DFT results

Q: What does r2SCAN+rVV10 give for amorphous Al2O3-La2O3 (molar ratio 59:41) (remark: a learned potential made the glass)?
A: The electronic dielectric constant is 3.40 and the static dielectric constant is 14.6.